First-principles data

Task: estimate the PBEsol result for K3NaSn3Se8 (P4/nbm).
Answer: unit-cell edge length a 8.087 Å and c lattice constant 13.697 Å

Q: What does optB88-vdW give for CsVO3 (Pbcm)?
A: The E_f is -2.60 eV atom⁻¹.

Q: What does r2SCAN+D3 give for MoPt2-type VPt2 (Immm) (remark: in its own antiferromagnetic order)?
A: The net spin moment is 0.00 μB per atom.

Task: estimate the optB88-vdW result for LaVO4 (P21/c).
Answer: E_f -3.29 eV atom⁻¹